DFT results

yttrium hypocarbide electride / r2SCAN meta-GGA / mean density of states in a window of roughly ±0.2 eV centred on EF: 0.760 states/eV per atom / Fermi-surface average of vF: 2.259 10⁵ m/s
YTi2Al4 (I4/mmm, #139) / HSE06 hybrid DFT / mean density of states in a window of roughly ±0.2 eV centred on EF: 0.639 states/eV per atom
CoNi2Al2, thin film exposing the (10-11) face, ~9 Å thick, indexed on the ordered crystal's axes, outermost Al replaced by In / HSE06 hybrid DFT / mean density of states in a window of roughly ±0.2 eV centred on EF: 0.262 states/eV per atom
Ba3Ag4Sn2 (C2/m, #12), (001) facet, thickness t = 9.3 Å / MS-PBEl / mean density of states in a window of roughly ±0.2 eV centred on EF: 0.745 states/eV per atom
CoPtNi2Al4 (P4mm), (110) surface, 4.1 Å film / r2SCAN meta-GGA (remark: doubtful) / mean density of states in a window of roughly ±0.2 eV centred on EF: 0.451 states/eV per atom / spin polarization ratio near the Fermi energy: -4.86 %
ditantalum carbide (P-31m, #162) / DFT-LDA / mean density of states in a window of roughly ±0.2 eV centred on EF: 0.362 states/eV per atom
Fe2PdAl2B2 (Cmmm, #65) / r2SCAN meta-GGA / mean density of states in a window of roughly ±0.2 eV centred on EF: 0.313 states/eV per atom / spin polarization ratio near the Fermi energy: 1.01 % / highest spin magnetic moment among all atomic sites: 1.630 μ_B
NiZnAs (P4/nmm, #129), (001) facet, thickness t = 16.6 Å / r2SCAN meta-GGA / mean density of states in a window of roughly ±0.2 eV centred on EF: 0.521 states/eV per atom
Rh8Sn (I4/mmm, #139) / optB86b-vdW / mean density of states in a window of roughly ±0.2 eV centred on EF: 1.605 states/eV per atom
HfIrCoIn (F-43m, #216), (110) facet, thickness t = 4.5 Å / HSE06 hybrid DFT (remark: doubtful) / mean density of states in a window of roughly ±0.2 eV centred on EF: 0.399 states/eV per atom
TiRuAgAl (I-4m2, #119), (100) facet, thickness t = 7.5 Å / DFT (PBEsol) / mean density of states in a window of roughly ±0.2 eV centred on EF: 0.548 states/eV per atom
ordered Ba0.8Sr0.2Zn (P4/mmm, #123), (110) facet, thickness t = 8.4 Å / HSE12s / mean density of states in a window of roughly ±0.2 eV centred on EF: 0.816 states/eV per atom
FePt4Pd (P4/mmm, #123) / DFT (PBEsol) / mean density of states in a window of roughly ±0.2 eV centred on EF: 1.314 states/eV per atom / spin polarization ratio near the Fermi energy: 5.05 % / highest spin magnetic moment among all atomic sites: 2.949 μ_B
Sc5Pd4Zn (P4/mmm) / r²SCAN+rVV10 / mean density of states in a window of roughly ±0.2 eV centred on EF: 0.639 states/eV per atom
BaAu3Si (R3m), (11-20) surface, 16.9 Å film / r2SCAN meta-GGA (remark: doubtful: the cells may differ in a second way, such as a distortion that only some of them made, so their differences needn't come from the stated change) / mean density of states in a window of roughly ±0.2 eV centred on EF: 0.329 states/eV per atom
CaCo2SiP (I4mm, #107) / HSE06 hybrid DFT / mean density of states in a window of roughly ±0.2 eV centred on EF: 0.220 states/eV per atom
Co2PtNi2, (10-11) film, about 9 Å thick (on the ordered crystal's own axes), with Mn for the outermost Co / HSE06 hybrid DFT / mean density of states in a window of roughly ±0.2 eV centred on EF: 0.314 states/eV per atom / spin polarization ratio near the Fermi energy: -8.51 % / highest spin magnetic moment among all atomic sites: 4.208 μ_B
Sr3Ir2Ga4 (C2/m, #12), (010) facet, thickness t = 4.5 Å / HSE06 hybrid DFT / mean density of states in a window of roughly ±0.2 eV centred on EF: 0.385 states/eV per atom
Ti2WNi (P4/mmm), (110) surface, 6.6 Å film / DFT (PBEsol) / mean density of states in a window of roughly ±0.2 eV centred on EF: 1.431 states/eV per atom
Cr2As (P4/nmm, #129), (100) facet, thickness t = 7.0 Å / DFT (PBEsol) / mean density of states in a window of roughly ±0.2 eV centred on EF: 0.892 states/eV per atom / spin polarization ratio near the Fermi energy: 10.13 % / highest spin magnetic moment among all atomic sites: 3.016 μ_B
IrRhZn4Si2, (11-20) film, about 8 Å thick, with Co for the outermost Ir / HISS / mean density of states in a window of roughly ±0.2 eV centred on EF: 0.213 states/eV per atom
Ca2Ir2GaAl (C2/c, #15), (001) facet, thickness t = 4.2 Å / DFT (PBEsol) (remark: doubtful) / mean density of states in a window of roughly ±0.2 eV centred on EF: 0.417 states/eV per atom
IrCo3Ni2 (P3m1, #156) / DFT (PBEsol) / mean density of states in a window of roughly ±0.2 eV centred on EF: 1.218 states/eV per atom / spin polarization ratio near the Fermi energy: -37.29 % / modulus of rigidity (Hill average): 119.0 GPa / modulus of elasticity (Hill average): 307.9 GPa / C11: 441.9 GPa / C12: 185.6 GPa
BaFe2Se4 (I4/m, #87), (101) facet, thickness t = 12.9 Å / r2SCAN meta-GGA (remark: not the ground state; doubtful) / mean density of states in a window of roughly ±0.2 eV centred on EF: 0.696 states/eV per atom
Ta5Pd (P4/mmm, #123), (110) facet, thickness t = 9.3 Å / HISS+SOC / mean density of states in a window of roughly ±0.2 eV centred on EF: 0.735 states/eV per atom
ScFeIrRh (F-43m, #216), (110) facet, thickness t = 6.5 Å / BLYP / mean density of states in a window of roughly ±0.2 eV centred on EF: 0.865 states/eV per atom / spin polarization ratio near the Fermi energy: -13.54 % / highest spin magnetic moment among all atomic sites: 3.071 μ_B
SrPtAl2Si (I4mm, #107), (100) facet, thickness t = 10.5 Å / HSE06 hybrid DFT (remark: doubtful) / mean density of states in a window of roughly ±0.2 eV centred on EF: 0.277 states/eV per atom
IrRh2Ni2Al5 (R3m), (11-20) surface, 4.2 Å film / HSE06 hybrid DFT / mean density of states in a window of roughly ±0.2 eV centred on EF: 0.381 states/eV per atom
Hf2AlN (R-3m), (11-20) surface, 9.5 Å film / HISS / mean density of states in a window of roughly ±0.2 eV centred on EF: 0.301 states/eV per atom
Pt5Zn4Ga (P4/mmm, #123), (101) facet, thickness t = 11.2 Å / vdW-DF2 / mean density of states in a window of roughly ±0.2 eV centred on EF: 0.313 states/eV per atom
Ba2Ag (Pnma, #62), (010) facet, thickness t = 7.1 Å / r2SCAN meta-GGA / mean density of states in a window of roughly ±0.2 eV centred on EF: 1.103 states/eV per atom
IrIn (C2/m), (100) surface, 17.4 Å film / r2SCAN meta-GGA (remark: doubtful: the cells may differ in a second way, such as a distortion that only some of them made, so their differences needn't come from the stated change) / mean density of states in a window of roughly ±0.2 eV centred on EF: 0.690 states/eV per atom